Simulation summary

formula	case	theory	remark	result
Si substituting for Ga in free-standing monolayer GaTe	-	dielectric-dependent range-separated hybrid r²SCAN	such values missed their lab check	donor level (+1/0) above Ev 1.95 eV; donor level (+1/0) below Ec 0.89 eV; (+1/0) charge transition level relative to the vacuum level -4.14 eV; acceptor level (0/-1) above Ev 2.33 eV; acceptor level (0/-1) below Ec 0.50 eV; (0/-1) charge transition level relative to the vacuum level -3.75 eV
TiN(100) surface without adsorbates	one impact of a neutral 35 eV Ar atom, normal incidence, impact line 1.08 Å from a top N atom and 1.12 Å from a Ti atom 0.2 Å below the top, slab at 0 K	r²SCAN molecular dynamics	one trajectory, not a mean	total kinetic energy of the atoms remaining at the end of the 437 fs trajectory 6.45 eV; end-of-run PE gain (after 437 fs) 8.40 eV; energy dissipated by the damping representing the surrounding solid by the end of the 437 fs run 15.25 eV